compound & system & functional & remark & segregation energy from a substitutional site in bulk Ir (negative if bound) [eV] \\
\hline
thorium solute at the Σ11[1-10](113) symmetrical tilt grain boundary in face-centered cubic iridium & solute swapped for an Ir atom 1.3 Å from the plane of the boundary, one per 0.86 nm² of boundary area & DFT (r2SCAN) & this method missed its lab check & -0.91 \\